Calculated properties

Na3GaF6 (P21/c) | r2SCAN | isochoric specific heat at 298 K 0.851 J/(g K)
Ca2Sn3O8 (calcium tin oxide) (P63mc, No. 186) | r2SCAN | isochoric specific heat at 298 K 0.443 J/(g K)